compound  space group  theory  near-Fermi-level density of states (DOS, window half-width ≈ 0.2 eV) [states/eV per atom]
Ba2CaTaSe6  C2/m  r2SCAN  0.473